{"formula": "Bi3 O6 Sc1 (111) surface", "sg": "Ia-3", "xc": "r2SCAN", "ionization potential [eV]": 4.86}
{"formula": "Ba16 O32 Sn7 Ti1 (20-1) surface", "sg": "C2/m", "xc": "r2SCAN", "ionization potential [eV]": 3.77}